Simulation summary

[PBEsol on r²SCAN geometries] Si3N4, N PKA, single run in a 182-atom β-Si3N4 supercell at 0 K, 14.3 eV primary knock-on atom on a threefold axis with 3 Si nearest neighbours, launched roughly 3° off [-1010], 50° from head-on with one of them, on a line missing the Si atom 1.1 Å ahead by 1.3 Å (remark: not checked against measurements): E_stored (relaxed defect configuration) = 5.69 eV